First-principles data

According to PBEsol, TiV4Mo (F-43m) has a computed bandgap of 0.00 eV.
According to rMS-RPBEl, CaLaCd (I4mm) has a V/N of 34.1 Å^3/atom.